HSEsol run on tin dioxide (SnO2) (Pbca), on the lattice of TiO2 finished: calculated band gap = 2.93 eV [measured: unstrained SnO2 (rutile, P42/mnm): band gap 3.5 eV]
PET-OMat-S (machine-learned potential) run on AuCuSn2 (P-6m2), -2% uniaxial strain along [1-100] finished: volume = 21.5 Å³ per atom
DFT-PBE run on TiNbC2 (P4/mmm) finished: volume = 10.8 Å³ per atom
DFT-PBE run on ordered Hf0.75Zr0.25O2 (P-42m), +1% biaxial strain in the (001) plane, other dimensions held finished: mean electron mass = 0.91 electron masses
DFT-PBEsol run on GaAlTe3 (C2/m) finished: calculated band gap = 0.00 eV
DFT-r2SCAN run on Hf3SnO8 (I212121) finished: energy relative to the C222 order = -0.952 meV/atom
MACE-MPA-0+D3(BJ) (machine-learned potential) run on InAlPSb (R3m), +1% uniaxial strain along [11-20] (remark: without LO-TO splitting) finished: top optical phonon = 426 cm⁻¹
DFT-PBE run on AgCuSn (I4/mmm), +2.4% uniaxial strain along [110] finished: volume = 19.2 Å³ per atom